Calculated properties

Compound; Space group; Theory; Volume [A^3/atom]
rhenium mononitride; No. 194; r2SCAN; 9.7